Simulation summary

With rev-vdW-DF2, we obtain for Al(C2H5)2(CH3O) adsorbed on the ZrAl3(110) surface, D0₂₃ structure, Al-terminated (remark: some starts fell apart, so it may be short-lived) an Al–O bond length in the adsorbate of 1.88 Å and a C–O bond length in the adsorbate of 1.44 Å.